Formula; System; Functional; Remark; Energy change on ligand uptake [eV]
fluorinated (1̄11) surface of monoclinic ZrO₂ with 18.0 F atoms per nm²; "reaction Zr(acac)3* + F* + Hacac(g) → Zr(acac)4* + HF(g) at a top Zr atom (originally bonded to 6 F; already out on the surface, 6.4 Å from its lattice site), on a reconstructed surface, cell area 1.33 nm²"; r²SCAN+rVV10; "not checked against measurements; a state may be metastable; crowded by its periodic images; the surface has many rebuilt forms, and lower ones may exist; the surface is metastable, as it has a lower form"; 0.65
amorphous form of ZrF₄; reaction Zr(py)* + pyridine(g) → Zr(py)2* (py = pyridine) at a top Zr atom (originally bonded to 6 F), A = 1.39 nm² per surface cell; r²SCAN+rVV10; "not checked against measurements; one site of one small amorphous model"; -1.53